Compound; Case; Functional; Remark; Mean d(C-O) of the bonds to the surface [angstrom]; Average Bader charge on each molecule's largest adsorbed fragment [e]; Inhibitor-induced change in the dipole moment of the cell, relative to the uninhibited surface, positive if its positive end points away from the surface [e Å]
amorphous Ta2O5 with 4.7 OH per nm²; inhibitor layer of 3-hexyne (bound by hexyne + H* → C6H11*), 1.27 nm² cell, 0.8 molecules per nm²; r2SCAN+rVV10; "one patch of a glass that a learned potential made; the slab has a lower form; this layer may not form"; 1.36; 0.65; -0.11
amorphous SiO2 with 4.1 OH/nm²; full inhibitor layer of 3-hexyne (bound by hexyne + H* → C6H11*), inhibitor coverage 3.4 nm⁻² (molecules), 1.45 nm² cell; r2SCAN+rVV10; "one patch of a glass that a learned potential made; the slab has a lower form; this layer may not form"; 1.39; 0.62; 0.58
model native oxide of W: a-WO3, 4.1 OH nm⁻²; inhibitor layer of 3-hexyne (bound by hexyne + H* → C6H11*), inhibitor coverage 0.7 nm⁻² (molecules), 1.46 nm² cell; r2SCAN+rVV10; one patch of a glass that a learned potential made; 1.39; 0.73; 0.21